compound & symmetry & system & method & remark & result \\
\hline
cleavage of the Si-N bond in Si(OH)3-N(SiH3)2 (Si3N4 cluster model) by aqueous F⁻ in the presence of NH4⁺ & - & 3 further explicit waters, etchant at 1 mol/L, its parts already together, associative path & LC-ωPBE-D3(BJ)/SMD//B3LYP-D4 & this method missed its lab check & ΔG of the reactant complex vs. separated reactants (25 °C) 19.2 kJ/mol; ΔG_TS1 relative to the sum of the isolated reactants (Si–F bond making, T = 25 °C) 39.5 kJ/mol; ΔG of the first intermediate (adduct) vs. separated reactants at 25 °C 27.2 kJ/mol; TS2 free energy referenced to the free reactants (H-transfer step, T = 25 °C) 60.3 kJ/mol; second-intermediate free energy referenced to the free reactants (adduct, 25 °C) 44.9 kJ/mol; Gibbs energy ΔG at 25 °C of transition state 3 (silicon–nitrogen bond cleavage accompanied by hydrogen transfer) referenced to infinitely separated reactants 51.6 kJ/mol \\
bilayer of α-In2Se3-type Ga2Se3 (fourfold side up) on α-In2Se3-type Ga2Se3 (fourfold side down) with its upper layer shifted 5/12 of the cell's long diagonal from AbBcA AbCcA stacking & - & sites lettered from the bottom, anions in capitals, AbBcA BcAaB is at 1/3 & r2SCAN+rVV10 & not checked against measurements & energy relative to AbBcA BcAaB stacking 10.14 meV per unit cell; interlayer spacing d (between the facing atomic planes) 3.267 angstrom \\
reactant complex of the gas-phase ligand exchange CuCl + Al(N(CH3)2)3 → Cu(N(CH3)2) + Al(N(CH3)2)2Cl & - & singlet & ωB97X-D3(BJ) & - & d(Al–Cl) for the bond formed by the reaction 4.21 angstrom; Al–Cl Mayer BO (bond made in the reaction) 0.02 \\
gas-phase reaction PMe3 + NH3 → PMe2(NH2) + CH4 & - & - & transition-state theory on ωB97M(2)//PBE0-D3(BJ) & not checked against measurements; the barrier from the reactants' complex may be much higher & log10 of the pseudo-first-order rate constant in s⁻¹ at 100 Pa of co-reactant and 200 °C -29.0; log10 of the pseudo-first-order rate constant in s⁻¹ at 100 Pa of co-reactant and 300 °C -23.4; log10 of the pseudo-first-order rate constant in s⁻¹ at 100 Pa of co-reactant and 400 °C -19.3 \\
zincblende indium monoarsenide & No. 216 & Hf substitutional on In (Hf_{In}) & hybrid DFT (HSE06) & - & shortest Hf–As bond length, q = +1 2.61 angstrom; displacement of Hf from the lattice site in charge state +1 0.08 angstrom \\
organosilicate glass (SiCOH) with one methyl group to three Si (modelled as Si30C10O55H30) & - & one N2 molecule, at one cell's lowest site, centred 2.64 Å from the nearest atom of the undisturbed glass, closest contact N to H 2.83 Å, at rest & r2SCAN+rVV10 & the glass is a bond-switching model & rigid-host harmonic ω_max of the guest 2490 cm⁻¹; ω_harm of the guest (2nd highest mode, fixed host) 100 cm⁻¹; 3rd highest guest harmonic frequency in the frozen-host approximation 80 cm⁻¹; harmonic vibrational frequency of the guest's 4th highest mode with the glass atoms frozen 60 cm⁻¹; harmonic vibrational frequency of the guest's 5th highest mode with the glass atoms frozen 50 cm⁻¹; harmonic vibrational frequency of the guest's 6th highest mode with the glass atoms frozen 40 cm⁻¹ \\
the reaction 13/6 MoSi2(s) + Mo((CH3)3CN)2(N(CH3)2)2(g) → Si3N4(s) + 19/6 MoC(s) + 4/3 SiC(s) + 15/2 CH4(g) & - & - & RPBE//rev-vdW-DF2 & this method missed its lab check, putting depositions too far uphill & reaction energy without zero-point or thermal corrections -8.23 eV; reaction free energy at 200 °C with each gas at 1 bar -12.43 eV; reaction free energy at 300 °C with each gas at 1 bar -13.14 eV; reaction free energy at 400 °C with each gas at 1 bar -13.85 eV \\
a-In–Ga–Zn–O with cation ratio In:Ga:Zn = 3:1:2 & - & O atom (bonded to 3 In and 1 Zn; 3.77 Å from the defect) at interstitial H (charge -1; as H on metal; nearest metals Zn at 1.8 Å, In at 1.9 Å, Zn at 2.5 Å, In at 2.7 Å and Ga at 3.3 Å) & HSE06 on r2SCAN geometries & such values missed their lab check; a learned potential made the glass; usually not the lowest form at this charge; includes a lasting rearrangement of the glass & ¹⁷O quadrupolar coupling constant C_Q 2.53 MHz \\
monoclinic HfO2(-111) hydroxylated to 2.3 bridged and 2.3 terminal OH groups/nm² & - & surface Hf atom (bonded to 6 O, and to N of the adsorbate; 1.8 Å below the adsorbate-free surface's top heavy atom; one of 2 alike) beside the adsorbed product of the step O-Hf(C5H5)(NMe2)2* + O3 → O-Hf(NMe2)2(C5H5O3)* (earlier: HfCp(NMe2)3 binds at O-H and loses NMe2 as HNMe2), coverage 0.76 per nm² & PBEsol ΔSCF on r2SCAN+rVV10 geometries & its lab check passed, but had no case like this; the product may have lower forms; less sure for a transition metal in a compound & Hf 4f7/2 binding energy shift relative to the substrate peak -0.04 eV \\
bare W(110) & - & C atom (in C6H15O3Si; bonded to 2 H, O and C; C-O 1.43 Å, C-C 1.51 Å) of reacted Si(OEt)4 (split into C6H15O3Si (on W) and C2H5O (on W)), coverage 0.88 per nm² & r2SCAN on r2SCAN+rVV10 geometries & other products may be lower & ground-state Bader charge of C 0.53 e \\
Cl–H bond scission in adsorbed HCl on Ir(111) with a Cl precoverage of 6.8 × 10^14 cm⁻² & - & 1.03 nm² cell & rev-vdW-DF2 & not checked against measurements; an adsorbed state may be short-lived & reaction energy E_rxn, non-interacting separate adsorbates -0.84 eV \\
Al2O3 film on a cation-terminated (001) In0.5Ga0.5As substrate & - & mean line of the regular Ga atoms inside the In0.5Ga0.5As in a stack & HSE06 ΔSCF & one small model of the interface; the alloy is an ordered stand-in & Ga 2p core-level shift vs. GaCl3 gas (solid BE from the In0.5Ga0.5As VBM, gas BE from the vacuum level) -9.54 eV \\